We ran PBEsol ΔSCF on r²SCAN+rVV10 geometries on a surface Ti atom (bonded to 7 Si, and to Cl of the adsorbate; 0.1 Å above the adsorbate-free surface's top heavy atom) beside reacted AlMeCl2 (inserted into a surface bond) on pristine C54 TiSi₂(001) (coverage = 0.64/nm2) (remark: its lab check passed, but had no case like this; the thin slab distorts; the surface is metastable, as it has a lower form; its calibration, in a metal, may not carry over; other products may be lower) and found that its Ti 2p3/2 binding energy (referenced to the Fermi level, calibrated to one measured line) is 453.98 eV.